Calculations on CoAg in R-3m with r2SCAN meta-GGA yield a magnetic moment per atom of 0.92 μB per atom.
With AM05, we obtain for YCo2Au2As2 in Pm a magnetic moment per atom of 0.00 μB per atom.